First-principles data

2H-MoSe2 (P63/mmc) with Si on 2.08% of the Se sites (6.7×10²⁰ cm⁻³), bulk layered crystal, periodic array of neutral dopants, at the undoped r2SCAN+rVV10 lattice, no spin-orbit coupling / LAK on r2SCAN+rVV10 geometries (remark: not checked against measurements) / separation above the conduction band edge of the valley at 0.25 of the way from K to H, undoped host 0.172 eV / change on doping in the energy of the conduction valley at 0.25 of the way from K to H relative to the band edge -0.017 eV / K valley depth below the valence band maximum (undoped host) 0.315 eV / Δ depth of the K valence valley below the valence band edge, doped vs. undoped -0.109 eV